DFT results

clean Ru(0001), surface Ru atom (bonded to H and 9 Ru, and to Si of the adsorbate; 0.1 Å above the adsorbate-free surface's top heavy atom; one of 3 alike) beside intact adsorbed SiH3, surface concentration Γ = 0.99 nm⁻²
functional: RPBE ΔSCF on r²SCAN+rVV10 geometries
remark: its lab check passed, but had no case like this; at best metastable, as a reacted form is lower
E_B(Ru 3d5/2) (E_F = 0, calibrated to one experimental line): 279.72 eV
XPS chemical shift of Ru 3d5/2 from the substrate component: -0.27 eV